[HSE06-D3(BJ)//r2SCAN+rVV10] Si(110), with one H on each top Si atom, etch step (*Si)(*SiH)2SiH + HF(g) + H2O(g) → (*SiH)2SiHF + *SiH + H2O(g) (HF breaking the Si-Si back bond, with H2O as the proton's relay), 1.25 nm² cell (remark: its k-points omit Γ, so the gap may be too wide): calculated electronic gap of the starting thin slab model, counting surface states = 2.51 eV, vacuum-aligned HOMO level of the starting slab = -5.54 eV, slab LUMO energy vs. vacuum before the reaction step = -3.03 eV, calculated post-step slab gap (thin slab, incl. surface states, free of gaseous products) = 2.54 eV, highest occupied energy level of the slab relative to vacuum after the reaction step and removal of any gaseous product = -5.68 eV, lowest unoccupied eigenvalue of the reacted slab, referenced to the vacuum level, with no gas-phase products present = -3.14 eV
[HSE06-D3(BJ)//r2SCAN+rVV10] (0001) face of beta-Si3N4 carrying 6.0 NH2 and 6.0 NH groups per square nanometer, etch step (*N)2(*NH)Sn(NH2) + HF(g) + H2O(g) → (*N)2(*NH)SnF + H2O(g) + NH3(g) (HF replacing NH2, with H2O as the proton's relay; Sn in place of the reacting Si atom), 1.50 nm² surface cell: calculated electronic gap of the starting thin slab model, counting surface states = 4.05 eV, vacuum-aligned HOMO level of the starting slab = -4.85 eV, slab LUMO energy vs. vacuum before the reaction step = -0.80 eV, calculated post-step slab gap (thin slab, incl. surface states, free of gaseous products) = 4.32 eV, highest occupied energy level of the slab relative to vacuum after the reaction step and removal of any gaseous product = -5.14 eV, lowest unoccupied eigenvalue of the reacted slab, referenced to the vacuum level, with no gas-phase products present = -0.83 eV